Within PBEsol, Mn replacing Zn in zincite (ZnO) (defect charge +1, spin magnetic moment 4 μB) (remark: from a small supercell, whose images affect the defect strongly) is found to have a shortest Mn–O distance around Mn (×2) of 1.89 Å, a distance between Mn and its 3rd closest O neighbor of 1.89 Å and a 4th shortest Mn–O interatomic distance of 1.93 Å.